Computed values

Crystal	Symmetry	System	Functional	Remark	Result	lab value
ordered ZnSe0.5Te0.5	I-42d, No. 122	-	GGA-PBEsol	doubtful	mean electronic relative permittivity 8.370; mean lattice thermal conductivity at 300 K 10.67 W/(m K); lattice thermal conductivity across the c axis at 300 K 10.63 W/(m K); lattice thermal conductivity along the c axis at 300 K 10.74 W/(m K); mean lattice thermal conductivity at 300 K with a single isotope of each element 11.05 W/(m K); long-wavelength refractive index (mean over directions) 2.893	-
scandium(III) sulfide	C2/m, No. 12	-2.25% [010] uniaxial strain, lateral dimensions fixed	r²SCAN+D3(BJ)-ATM	-	mean electronic relative permittivity 7.277; long-wavelength refractive index (mean over directions) 2.698	-
Ba2H2BrCl3	Pm, No. 6	-	GGA-PBEsol	-	mean electronic relative permittivity 3.240; long-wavelength refractive index (mean over directions) 1.800	-
BAl3P3As	P3m1, No. 156	-	r²SCAN+D3(BJ)	doubtful	mean electronic relative permittivity 8.363; long-wavelength refractive index (mean over directions) 2.892	-
AgCdICl2	Cm, No. 8	-	r²SCAN	-	mean electronic relative permittivity 3.796; long-wavelength refractive index (mean over directions) 1.948	-
zinc selenide	R3m, No. 160	-	GGA-PBEsol	doubtful	mean electronic relative permittivity 7.306; long-wavelength refractive index (mean over directions) 2.703	ZnSe (F-43m): refractive index 2.61 (at 600 nm); ZnSe (zincblende, F-43m): electronic permittivity 6.1
Ca2AsF	Pmmn, No. 59	-	r²SCAN+D4	-	mean electronic relative permittivity 5.843; long-wavelength refractive index (mean over directions) 2.417	-
ordered ZnSiAs1.5P0.5	C2, No. 5	-	r²SCAN	-	mean electronic relative permittivity 10.59; long-wavelength refractive index (mean over directions) 3.254	-
Ca3Mg3N4	C2, No. 5	-	r²SCAN	doubtful	mean electronic relative permittivity 6.086; long-wavelength refractive index (mean over directions) 2.467	-
CsRb2LuI6	R3, No. 146	-	r²SCAN+D3(BJ)	-	mean electronic relative permittivity 2.849; long-wavelength refractive index (mean over directions) 1.688; birefringence (extraordinary less ordinary index) -0.003	-
Li3BaSr2P3	R32, No. 155	-	r²SCAN	-	mean electronic relative permittivity 7.350; long-wavelength refractive index (mean over directions) 2.711	-
RbSi	P-62m	-	GGA-PBEsol	doubtful	mean electronic relative permittivity 4.617; long-wavelength refractive index (mean over directions) 2.149	-
ordered Cs1.5Rb0.5Se	P-4m2, No. 115	-	AK13	-	mean electronic relative permittivity 2.857; long-wavelength refractive index (mean over directions) 1.690	-
KCaBi	P4/nmm, No. 129	-	r²SCAN	-	mean electronic relative permittivity 6.172; long-wavelength refractive index (mean over directions) 2.484	-
SrCaZnAs2	Cmc2_1, No. 36	-	GGA-PBEsol	doubtful	mean electronic relative permittivity 11.00; long-wavelength refractive index (mean over directions) 3.317	-
CuAg2Al3S6	C2, No. 5	-	GGA-PBEsol	doubtful	mean electronic relative permittivity 6.452; long-wavelength refractive index (mean over directions) 2.540	-
Ag2HfWO6	R-3	-	AM05	-	mean electronic relative permittivity 7.266; long-wavelength refractive index (mean over directions) 2.696; birefringence (extraordinary less ordinary index) -0.001	-
MgCdZnSeS2	C2, No. 5	-	r²SCAN	-	mean electronic relative permittivity 5.096; long-wavelength refractive index (mean over directions) 2.257	-
K2TeBr4	I4/mmm	on the lattice of K2TeI4	GGA-PBEsol	-	mean electronic relative permittivity 3.040; long-wavelength refractive index (mean over directions) 1.744; birefringence (extraordinary less ordinary index) -0.319	-
AgTlI4	I-4, No. 82	at a pressure of 3 GPa	EV93	doubtful	mean electronic relative permittivity 6.526; long-wavelength refractive index (mean over directions) 2.555	-
Rb3Li2I5	Immm	-	r²SCAN	doubtful: the cell's symmetry or starting geometry may have kept it from a lower structure	mean electronic relative permittivity 3.088	-
CaMg3C8	Immm, No. 71	-	GGA-PBEsol	-	mean electronic relative permittivity 4.153; long-wavelength refractive index (mean over directions) 2.038	-
pseudocubic Si3P4	P-43m, No. 215	-	AK13	-	mean electronic relative permittivity 9.462; long-wavelength refractive index (mean over directions) 3.076; birefringence (extraordinary less ordinary index) 0.000	-
Rb2YScSe2S2	P2/m, No. 10	-	GGA-PBEsol	-	mean electronic relative permittivity 5.795; long-wavelength refractive index (mean over directions) 2.407	-
GaAlP2	C2/m	at 2 GPa	GGA-PBEsol	doubtful	mean electronic relative permittivity 12.01; long-wavelength refractive index (mean over directions) 3.465	-
Mg2Sc2N2SO	I4/mmm, No. 139	-	PBEsol+D3(BJ)-ATM	doubtful	mean electronic relative permittivity 8.383; long-wavelength refractive index (mean over directions) 2.895	-
CaP4	P21/c	-	HLE16	-	mean electronic relative permittivity 6.722; long-wavelength refractive index (mean over directions) 2.593	-
ordered Sc2Se1.5S0.5Te	C2, No. 5	biaxially strained by +2% in the (010) plane	r²SCAN	doubtful	mean electronic relative permittivity 9.174; long-wavelength refractive index (mean over directions) 3.029	-
zinc sulfide	P6_3mc, No. 186	-	r²SCAN+D3(BJ)	-	mean electronic relative permittivity 5.425; long-wavelength refractive index (mean over directions) 2.329; birefringence (extraordinary less ordinary index) 0.003	ZnS (phase not stated): refractive index 2.36 (at 600 nm); ZnS (sphalerite, F-43m): electronic permittivity 5.2; ZnS (wurtzite, P63mc): size of the birefringence 0.02
ZrTi2Ni3Si3	P3m1, No. 156	-	GGA-PBEsol	doubtful	mean electronic relative permittivity 21.07; long-wavelength refractive index (mean over directions) 4.590	-
Ca2AgAlS4	I-42m, No. 121	-	GGA-PBEsol	-	mean electronic relative permittivity 4.829; long-wavelength refractive index (mean over directions) 2.197; birefringence (extraordinary less ordinary index) -0.086	-
Ag3NbS2TeSe	Cm, No. 8	biaxially strained by -1% in the (001) plane	r²SCAN+D3(BJ)-ATM	-	mean electronic relative permittivity 5.524; long-wavelength refractive index (mean over directions) 2.350	-